Simulation summary

Task: estimate the r²SCAN result for a (100)-oriented tetragonal ZrO2 surface (film 3.6 angstroms in thickness).
Answer: conduction band minimum below the vacuum level 2.50 eV
Experimentally, ZrO2 (phase not stated) has an electron affinity of 2.07 eV.